DFT results

Within DFT-r2SCAN, AsCTiV (space group P63mc) is found to have an atomic volume of 12.5 Å³ per atom.